DFT results

* clean InAs(001) with the β2(2×4) reconstruction, reaction CCl4(g) → CCl3* + Cl* (dissociative adsorption; CCl3 goes to the As atom and Cl to the In atom) at a threefold atom at the trench's edge and the dimer atom that it bears (bare In and bare As), in-plane supercell area 2.96 nm²: transition-state theory on HSE06-D3(BJ)//r²SCAN+rVV10 (remark: r2SCAN+rVV10 missed its lab check on barriers; its electronic state is in doubt) log₁₀ of the rate of crossing the barrier from the gas, per free site, in s⁻¹, at p = 1 Torr and T = 400 °C 1.0, log₁₀ of the rate of crossing the barrier from the gas, per free site, in s⁻¹, at p = 1 Torr and T = 550 °C 1.4, log₁₀ of the rate of crossing the barrier from the gas, per free site, in s⁻¹, at p = 1 Torr and T = 700 °C 1.6, log10 of the rate constant in s⁻¹ from the adsorbed state at 400 °C 7.1, log10 of the rate constant in s⁻¹ from the adsorbed state at 550 °C 8.1, log10 of the rate constant in s⁻¹ from the adsorbed state at 700 °C 8.9
* non-crystalline In-Ga oxide of metal composition In:Ga = 2:1, O atom (bonded to 2 In and 2 Ga; 2.22 Å from the defect) at an O vacancy holding two H (charge +2; as one H on metal and a hydroxyl; the missing O was bonded to 1 In and 2 Ga; nearest metals Ga at 1.8 Å, Ga at 2.0 Å, In at 2.6 Å, In at 3.3 Å and In at 3.3 Å): DFT (r2SCAN) (remark: such values missed their lab check; a learned potential made the glass; includes a lasting rearrangement of the glass) ¹⁷O NMR quadrupolar coupling parameter C_Q 1.53 MHz, quadrupolar asymmetry 0.88
* α-In<sub>2</sub>Se<sub>3</sub>-type In<sub>2</sub>S<sub>3</sub> bilayer with AbBcA BaCcB stacking and the fourfold-coordinated cations of both layers away from the interface, -2% equibiaxial strain, bottom-up stacking notation, uppercase anions: rev-vdW-DF2 (remark: not checked against measurements; a layer's own planes slip at some shifts, so it may keep its form only by symmetry) VBM relative to the vacuum level above -5.580 eV, E<sub>CBM</sub> − E<sub>vac</sub> (top side) -4.579 eV
* the second transition state in the aqueous cleavage of the Y-O bond of Y(OH)2(H2O)-OY(OH)2(H2O) (a cluster model of Y2O3) by HF2⁻, 3 further explicit waters, etchant at 1 mol/L, a path on which the metal first binds the new group; at this point: Y-F forms: B3LYP-D4/C-PCM magnitude of the imaginary wavenumber 96 cm⁻¹
* pristine Ag(111), ordered monolayer of the thiol C7H8S (R-SH → RS* + ½ H2, R = benzyl), surface density 4.63 molecules per nm², 2 in each cell: optB88-vdW on rev-vdW-DF2 geometries (remark: this kind of calculation missed its lab check; without the metal adatoms that real thiolates bind; such changes were mostly too negative; noisy by about 0.05 eV) overlayer-induced change in work function ΔW -0.65 eV
* dissociation of adsorbed Nb(CH<sub>3</sub>)<sub>3</sub>Cl<sub>2</sub> into adsorbed Nb(CH<sub>2</sub>)(CH<sub>3</sub>)<sub>2</sub>Cl<sub>2</sub> and H on the Cl-covered, Si-terminated NbSi<sub>2</sub>(10-12) surface (7.8 Cl nm⁻²), slab cell with a surface area of 1.53 nm²: rev-vdW-DF2 (remark: this method missed its lab check on clean surfaces' barriers; the surface itself rearranges; an adsorbed state may be short-lived; the layer has a lower arrangement that the search missed; the layer rearranges into a higher form than its reference, and a lower one may exist) barrier height from the adsorbed reactant to the transition state 1.68 eV
* aminated monoclinic HfO2(001), with 3.8 bridging NH2 and 3.8 bridging OH per nm², then modified (added HF: 0.9 per nm²), recoil ejection of F from the surface, F knocked outward at 0° to the surface normal, starting 1.60 Å below the highest atom, 2 F-Hf bonds to the substrate, 1.06 nm² supercell at 0 K: r²SCAN molecular dynamics (remark: not checked against measurements; the fragment may still share charge with the slab where its flight was stopped) threshold recoil energy E<sub>th</sub> 9.80 eV, ratio of threshold recoil energy to frozen-atom removal energy 1.31
* reaction SiHCl3* → SiCl3* + H* on Si-terminated C54-TiSi2(111) precovered with 3.9 (Cp) per nm², slab cell with a surface area of 1.82 nm²: harmonic transition-state theory on RPBE//rev-vdW-DF2 (remark: the layer has a lower arrangement that the search missed; DFT didn't follow the whole path; the saddle is mainly another motion than the bond's breaking; may be too fast, as any rise to the separated fragments isn't counted; the reactant is unbound in this method, so this means little) log10 of the forward rate coefficient in s⁻¹ at 200 °C -11.5, log10 of the forward rate coefficient in s⁻¹ at 300 °C -7.4, log10 of the forward rate coefficient in s⁻¹ at 400 °C -4.6
* α-cristobalite SiO2(101) with 4.9 single silanols per nm², C atom (in a molecule with no bond to the surface; bonded to 3 H and C; C-C 1.51 Å; one of 3 alike) of intact adsorbed Zr(NEtMe)4, coverage 0.61 per nm²: PBEsol ΔSCF on r²SCAN+rVV10 geometries (remark: not checked against measurements; at best metastable, as a reacted form is lower) C 1s CLS referenced to C bonded to 3 H and C in the free Zr(NEtMe)4 molecule -0.24 eV
* sublimation Ca2(C9H21N2O)2(hmds)2(s) → Ca2(C9H21N2O)2(hmds)2(g) (C9H21N2O has SMILES CCC([O-])(CN(C)C)CN(C)C), molecular crystal, space group Pbca, 4 formula units per primitive cell, hypothetical packing copied from the Sr analogue: rev-vdW-DF2 (remark: this method missed its lab check on differences between like compounds; this functional's sublimation energies depend on the pseudopotentials) sublimation energy excluding zero-point and thermal contributions 195.2 kJ/mol, ΔH<sub>sub</sub>(298 K) estimated as ΔE<sub>static</sub> − 2RT 190.3 kJ/mol, static sublimation energy without molecular relaxation 204.6 kJ/mol, molecular relaxation energy (gas-phase minimum minus isolated molecule at its crystal geometry) -9.3 kJ/mol
* antipolar Pbca-HfO<sub>2</sub> with 12.5% of the host cations replaced by scandium and 6.25% by tungsten, fully relaxed, single Hf<sub>26</sub>Sc<sub>4</sub>W<sub>2</sub>O<sub>64</sub> SQS: r²SCAN+rVV10 effective coordination number (ECN) of Sc 6.8, d<sub>mean</sub>(Sc), bond length 2.160 Å, effective coordination number (ECN) of Hf 6.7, d<sub>mean</sub>(Hf), bond length 2.128 Å, effective coordination number (ECN) of W 6.4, d<sub>mean</sub>(W), bond length 1.972 Å
* wurtzite AlN (P63mc), C on N's site next to S on N's site, charge +1, Cs symmetry, local vibrational mode: the only one, in a phonon gap: DFT (r2SCAN) fraction of the mode's kinetic energy localized on the defect's C atom 0.36, KE(Al)/KE(mode) for Al at 1.93 Å from defect C (maximum over 3 such atoms) 0.09, mode kinetic energy fraction on Al at 2.02 Å from the defect's C 0.05, fraction of the mode's kinetic energy on an Al atom 1.93 Å from the defect's C (2nd largest fraction among 3 such atoms) 0.03, proportion of the vibrational mode's kinetic energy carried by an Al neighbour 1.93 Å away from the C of the defect (3rd greatest share of 3 such neighbours) 0.02, angle of the mode eigenvector to the crystallographic c axis at the defect's carbon atom 20 degrees
* beta-Ga<sub>2</sub>O<sub>3</sub>, V<sub>O</sub>–V<sub>O</sub> center, charge +1, spin 1/2, on the O site with 3 Ga at a mean 1.91 Å and the O site with 3 Ga at a mean 1.87 Å, about C1 symmetry, nucleus: Ga with 5 O at 1.91 to 2.04 Å, 3.34 Å from the atom with the most spin: hybrid DFT (HSE06) (remark: this charge is never the stable one; the isotropic part lacks core polarization) ⁶⁹Ga A-tensor eigenvalue of least magnitude 222 MHz, intermediate-magnitude principal value of the ⁶⁹Ga hyperfine tensor 222 MHz, gallium-69 hyperfine parameter along the principal axis of strongest coupling 263 MHz
* non-crystalline In-Ga oxide of metal composition In:Ga = 1:2, H atom (of a hydroxyl; nearest O at 0.991 and 1.80 Å; its O has Ga at 1.91 Å (which has 4 O), In at 2.29 Å (6 O), In at 2.33 Å (6 O)) at interstitial H (charge +1; as a hydroxyl; nearest metals Ga at 2.4 Å, Ga at 2.5 Å, In at 2.5 Å, Ga at 2.6 Å and In at 2.8 Å): DFT (r2SCAN) (remark: such values missed their lab check, which had only other elements; a learned potential made the glass) quadrupolar coupling C_Q(²H) 0.217 MHz, quadrupolar asymmetry 0.01
* non-crystalline HfF<sub>4</sub>, ligand transfer F* + SiCl2(CH3)2 → Cl* + SiFCl(CH3)2, which hands Cl to a top Hf atom (originally bonded to 6 F), 1.39 nm² slab cell: ωB97M-V//r²SCAN+rVV10 (remark: not checked against measurements; one site of one small amorphous model) energy of the most stable bound state found, relative to the separated reactants -1.25 eV, energy change from the most tightly bound state found to the separated products 0.97 eV
* Si<sub>3</sub>Ge (P-4m2) with a substitutional O concentration of 7.5×10²⁰/cm³ (2.08% of Si lattice sites), ordered (non-random) alloy, ordered array of neutral dopants, site adjacent to 2 Si and 2 Ge atoms, undoped-host r2SCAN cell, site point group C2v, SOC off: TASK on r²SCAN geometries (remark: not checked against measurements; the conduction band edge is ill-defined) energy of the lowest split conduction-band-edge level in the doped crystal relative to the undoped edge -0.197 eV, spectral weight of the lowest sublevel of the split CBM 26 %, ΔE<sub>C</sub> on doping, 2nd-lowest sublevel of the split edge 0.306 eV, spectral weight of the first excited sublevel of the split conduction band minimum (CBM) 59 %